First-principles data

Compound & Space group & Theory & Bulk modulus [GPa] \\
\hline
HfCoSi & Pnma & r2SCAN meta-GGA & 181 \\
tetragonal Sc5Sb4S & I4/mmm & r2SCAN+rVV10 & 76 \\
cubic LiFe2 & Fd-3m & r2SCAN meta-GGA & 79 \\
triclinic Ag3ZnIn & P-1 & r2SCAN meta-GGA & 85 \\
tetragonal Ca2CdN2 & I4/mmm & r2SCAN meta-GGA & 83 \\
antiperovskite Ti3TlC & - & r2SCAN meta-GGA & 155 \\
Cr3(PO4)2 & P21/c & r2SCAN+U & 104 \\
hexagonal Hf5Ge3 & P63/mcm & r2SCAN meta-GGA & 141 \\
triclinic Ge2Te3 & P-1 & r2SCAN meta-GGA & 9 \\
rhombohedral NaErTe2 & R-3m & r2SCAN+rVV10 & 35 \\
hexagonal Ti2Ge & P-62m & r2SCAN+rVV10 & 144 \\
orthorhombic Cs2Pt3Se4 & Fmmm & r2SCAN+rVV10 & 28 \\
monoclinic Rb2NdP5O15 & Cc & r2SCAN meta-GGA & 59 \\
BaAl4O7 & C2/c & r2SCAN meta-GGA & 108 \\
tetragonal FePt8 & I4/mmm & r2SCAN meta-GGA & 261 \\
rhombohedral In2Ti6Si2O(PO4)12 & R-3 & r2SCAN meta-GGA & 79 \\
Li2ZrF6 & P-31m & r2SCAN+D4 & 68 \\
monoclinic Zr4Os2In5 & P2/m & r2SCAN meta-GGA & 102 \\
Mg30ZnSnO32 & P4/mmm & r2SCAN+U & 163 \\
CaAg2S2 & P-3m1 & r2SCAN meta-GGA & 66 \\
orthorhombic LiCu2O2 & Pnma & r2SCAN meta-GGA & 101 \\
orthorhombic Hf3Rh & Cmcm & r2SCAN meta-GGA & 118 \\
Co3InSn2 & P6/mmm & r2SCAN+rVV10 & 116 \\
cubic Y3AlN & Pm-3m & r2SCAN meta-GGA & 93 \\
Si(SeO4)2 & C2/c & r2SCAN+rVV10 & 24 \\
orthorhombic BaNb2O6 & Pbam & r2SCAN meta-GGA & 121 \\
tetragonal HgF & I4/mmm & r2SCAN+D4 & 50 \\
tetragonal GeSe2 & I-42d & r2SCAN meta-GGA & 20 \\
monoclinic Ca2Ni3O8 & C2/m & r2SCAN meta-GGA & 147 \\
La3Au3Sb4 & I-43d & r2SCAN+rVV10 & 82 \\
tetragonal DyNbO4 & I41/amd & r2SCAN meta-GGA & 141 \\
rhombohedral Y3InO6 & R-3 & r2SCAN+rVV10 & 156 \\